Crystal; Case; Theory; Remark; Quadrupole coupling C_Q of ⁷¹Ga [MHz]
amorphous InGaZnO4; "Ga atom (bonded to 5 O; to 6 O without the defect; 2.32 Å from the defect) at an O vacancy holding one H (charge +1; as H on metal; the missing O was bonded to 1 In and 3 Ga; nearest metals Ga at 2.0 Å, Ga at 2.3 Å, Ga at 2.4 Å, In at 2.5 Å and Ga at 3.7 Å)"; HSE06 on r2SCAN geometries; "such values missed their lab check; a learned potential made the glass"; 17.0